r²SCAN predicts that orthorhombic Li3CuO2 [Ibam] has a n(Cu 3d) per atom summed over filled states of 9.6, a centre of gravity of the occupied Cu 3d states with respect to the top of the valence band of -2.59 eV, a n(O 2p) per atom summed over filled states of 5.4 and a centre of gravity of the occupied O 2p states with respect to the top of the valence band of -4.20 eV.
r2SCAN+rVV10 gives triclinic C18H15Cl3O2 [P-1] a n(Cl 3p) per atom summed over filled states of 5.3 and a centre of gravity of the occupied Cl 3p states with respect to the top of the valence band of -1.92 eV.
r²SCAN gives Li2AgBrCl2 [Cmc21] a n(Ag 4d) per atom summed over filled states of 9.9, a centre of gravity of the occupied Ag 4d states with respect to the top of the valence band of -1.58 eV, a n(Br 4p) per atom summed over filled states of 5.7, a centre of gravity of the occupied Br 4p states with respect to the top of the valence band of -1.90 eV, a n(Cl 3p) per atom summed over filled states of 5.7 and a centre of gravity of the occupied Cl 3p states with respect to the top of the valence band of -2.59 eV.
r2SCAN+rVV10 gives rhombohedral ordered Cs0.5K0.5InI4 [R-3] a n(In 5p) per atom summed over filled states of 1.6, a n(I 5p) per atom summed over filled states of 5.3 and a centre of gravity of the occupied I 5p states with respect to the top of the valence band of -1.10 eV.
r²SCAN predicts that orthorhombic AgNiSbS3 [P212121] has a n(Ag 4d) per atom summed over filled states of 9.8, a centre of gravity of the occupied Ag 4d states with respect to the top of the valence band of -3.54 eV, a n(Ni 3d) per atom summed over filled states of 8.7, a centre of gravity of the occupied Ni 3d states with respect to the top of the valence band of -1.49 eV, a n(Sb 5s) per atom summed over filled states of 1.8 and a centre of gravity of the occupied Sb 5s states with respect to the top of the valence band of -8.72 eV.
r²SCAN gives monoclinic Sc2Mn3Ru [C2/m] a n(Sc 3d) per atom summed over filled states of 1.9, a Sc 3d-band center vs. E_F (occupied states) of -1.64 eV, a n(Mn 3d) per atom summed over filled states of 5.6, a Mn 3d-band center vs. E_F (occupied states) of -2.86 eV, a n(Ru 4d) per atom summed over filled states of 7.6 and a Ru 4d-band center vs. E_F (occupied states) of -2.18 eV.
r2SCAN+rVV10 predicts that monoclinic Rb3SmDy2S6 [C2/m] has a n(Rb 4p) per atom summed over filled states of 6.0, a centre of gravity of the occupied Rb 4p states with respect to the top of the valence band of -10.10 eV, a n(Sm 5d) per atom summed over filled states of 1.8, a n(Dy 5d) per atom summed over filled states of 1.8, a n(S 3p) per atom summed over filled states of 4.9 and a centre of gravity of the occupied S 3p states with respect to the top of the valence band of -1.39 eV.
r²SCAN gives Nb2PtGa [Pmmm] a n(Nb 4d) per atom summed over filled states of 4.3, a Nb 4d-band center vs. E_F (occupied states) of -2.45 eV, a n(Pt 5d) per atom summed over filled states of 8.8, a Pt 5d-band center vs. E_F (occupied states) of -4.19 eV, a n(Ga 4s) per atom summed over filled states of 1.0 and a Ga 4s-band center vs. E_F (occupied states) of -7.27 eV.